DFT results

formula & space group & functional & net moment [μB/atom] \\
\hline
triclinic Cs$_3$Mo$_6$O$_2$(PO$_4$)$_2$(P$_2$O$_7$)$_4$ & P$\bar{1}$ & r2SCAN+U & 0.23 \\